First-principles data

Al₆BaGe₂ (space group P4/mmm) by r2SCAN => ρ_calc 4.04 g cm⁻³, decomposition energy (negative if stable) 101 meV atom⁻¹, energy of cohesion 3.66 eV atom⁻¹, density of states at the Fermi level 0.41 per eV per atom